When a substitutional Nb impurity at the Hf site in monoclinic SnHfSr<sub>2</sub>O<sub>6</sub> (space group #14) (1 out of 4) is calculated with MACE-MPA-0 (machine-learned potential), the substitution energy is 2.81 eV.
We ran DFT-PBEsol on a substitutional N impurity at the S site (site 1 of 5) in monoclinic Zn<sub>6</sub>HgS<sub>5</sub>Se<sub>2</sub> (space group #8) (1 out of 15) (remark: doubtful: it relaxed to a cell whose proportions differ from the given one's by over 8%) and found that its substitution energy is 2.81 eV.
We ran DFT-HSE06 on Br substituting for S in Cd2Hg2SSe3 (space group Pm) (1 in 4) and found that its substitution energy is 0.43 eV.
When La substituting for Zr (site 1 of 4) in Zr5Te6 (space group P-3m1) (1 in 15) is calculated with DFT-PBEsol, the substitution energy is -0.30 eV.
We ran DFT-HSE06 on the point defect Zn_{As} in Y6MnAs2 (space group P31m) (1 of 6 replaced) (remark: doubtful: it includes the strain energy of another functional's geometry) and found that its substitution energy is 2.69 eV.
We ran r2SCAN+D3(BJ) on a substitutional Cl impurity at the Se site (site 3 of 7) in triclinic Mo<sub>3</sub>TiSe<sub>7</sub>Te (space group #1) (1 out of 14) and found that its substitution energy is 0.01 eV.
When the point defect Cl_{Se} (5-fold site) in RbSnSe2S (space group P-1) (1 of 12 replaced) is calculated with DFT-r2SCAN, the substitution energy is -0.10 eV.
We ran DFT-PBEsol on Mn substituting for V (site 1 of 2) in V4Mo3 (space group R-3m) (1 in 16) and found that its substitution energy is -0.17 eV.
When a substitutional Zr impurity at the U site in Th3P4-type U<sub>3</sub>Sb<sub>4</sub> (1 out of 12) is calculated with DFT-PBEsol, the substitution energy is -0.98 eV.
We ran optB88-vdW on Zn substituting for In (next to 4 Po) in AgIn2Po3At (space group P1) (1 in 8) (remark: doubtful: it includes the strain energy of another functional's geometry) and found that its substitution energy is 0.30 eV.
When a substitutional Ge impurity at the Al site (10-fold site) in orthorhombic Al<sub>3</sub>FeSi<sub>2</sub> (space group #60) (1 out of 12) is calculated with vdW-DF-C09 (remark: doubtful: it includes the strain energy of another functional's geometry), the substitution energy is 0.67 eV.
When a substitutional Ag impurity at the Ni site (next to 2 Co, 8 Fe and 2 Ni) in tetragonal Ni<sub>3</sub>CoFe<sub>4</sub> (space group #139) (1 out of 12) is calculated with DFT-PBEsol, the substitution energy is 1.41 eV.
We ran DFT-HSE06 on a substitutional S impurity at the Se site (site 7 of 8) in triclinic MoWTa<sub>2</sub>Se<sub>8</sub> (space group #1) (1 out of 16) (remark: doubtful: it includes the strain energy of another functional's geometry) and found that its substitution energy is -0.63 eV.
We ran mBEEF on Al substituting for Si in Ba2SiS4 (space group P21/m) (1 in 4) (remark: doubtful: it includes the strain energy of another functional's geometry) and found that its substitution energy is 0.79 eV.
We ran r2SCAN+SOC on a substitutional Cu impurity at the Ga site in tetragonal GaInLa<sub>2</sub> (space group #123) (1 out of 8) (remark: doubtful: it includes the strain energy of another functional's geometry) and found that its substitution energy is 1.09 eV.
When a substitutional Sn impurity at the vanadium site in trigonal Mo<sub>2</sub>VTiN<sub>4</sub> (space group #156) (1 out of 4) is calculated with DFT-HSE06 (remark: doubtful: it includes the strain energy of another functional's geometry), the substitution energy is 5.49 eV.
When a substitutional Cd impurity at the Au site in cubic AuBaGe (space group #198) (1 out of 8) is calculated with BLYP (remark: doubtful: it includes the strain energy of another functional's geometry), the substitution energy is 0.58 eV.
When a substitutional Mn impurity at the Mg site (next to 4 In and 8 Mg) in tetragonal AlInMg<sub>6</sub> (space group #123) (1 out of 24) is calculated with r2SCAN+rVV10, the substitution energy is 0.28 eV.
When Br substituting for Si in hexagonal WSi2 (space group P6222) (1 in 18) is calculated with DFT-r2SCAN, the substitution energy is 5.77 eV.
We ran MACE-MPA-0 (machine-learned potential) on a substitutional Sn impurity at the Si site in tetragonal Al<sub>13</sub>Cr<sub>4</sub>Si<sub>4</sub> (space group #119) (1 out of 8) and found that its substitution energy is 1.25 eV.
When a substitutional Lu impurity at the Y site (site 2 of 2) in rhombohedral YGd<sub>3</sub>O<sub>6</sub> (space group #148) (1 out of 4) is calculated with DFT-HSE06 (remark: doubtful: it includes the strain energy of another functional's geometry), the substitution energy is 0.10 eV.
When a substitutional vanadium impurity at the S site in monazite-type CaSO<sub>4</sub> (1 out of 4) is calculated with DFT-HSE06, the substitution energy is -0.44 eV.
When a substitutional Ru impurity at the Co site (9-fold site) in trigonal AlCoHf (space group #157) (1 out of 9) is calculated with MS-B86bl (remark: doubtful: it includes the strain energy of another functional's geometry), the substitution energy is -0.18 eV.
We ran DFT-r2SCAN on a substitutional Pd impurity at the Pt site in cubic AlPt<sub>3</sub> (space group #221) (1 out of 24) and found that its substitution energy is 0.15 eV.
We ran DFT-r2SCAN on a substitutional B impurity at the C site (4-fold site) in orthorhombic GeSi<sub>3</sub>C<sub>3</sub>Sn (space group #38) (1 out of 12) and found that its substitution energy is -0.13 eV.
When a substitutional Ca impurity at the Y site in monoclinic Cu<sub>2</sub>Ir<sub>7</sub>Y<sub>2</sub>La (space group #12) (1 out of 6) is calculated with DFT-HSE06, the substitution energy is 1.38 eV.
When La substituting for Ba (site 2 of 2) in 9R-BaRuO3 (space group R-3m) (1 in 6) is calculated with SevenNet-0 (machine-learned potential), the substitution energy is -1.34 eV.
We ran DFT-r2SCAN on a substitutional Zr impurity at the Hf site in trigonal Ti<sub>3</sub>Hf<sub>3</sub>GeSi<sub>2</sub> (space group #157) (1 out of 9) and found that its substitution energy is -0.16 eV.
When a substitutional Ti impurity at the Hf site (11-fold site) in hexagonal Hf<sub>2</sub>Ge (space group #189) (1 out of 18) is calculated with r2SCAN+SOC (remark: doubtful: it includes the strain energy of another functional's geometry), the substitution energy is 0.40 eV.
When a substitutional Br impurity at the Se site in orthorhombic SnAuScS<sub>2</sub>Se (space group #63) (1 out of 6) is calculated with DFT-PBEsol (remark: doubtful), the substitution energy is -0.18 eV.
We ran MS-B86bl on a substitutional Ga impurity at the Si site in tetragonal MoZr<sub>2</sub>Si<sub>2</sub> (space group #127) (1 out of 12) (remark: doubtful: it includes the strain energy of another functional's geometry) and found that its substitution energy is 0.59 eV.
We ran DFT-HSE06 on a substitutional Si impurity at the Se site in stannite-type SnZnCu<sub>2</sub>Se<sub>4</sub> (1 out of 16) (remark: doubtful: it includes the strain energy of another functional's geometry) and found that its substitution energy is 3.17 eV.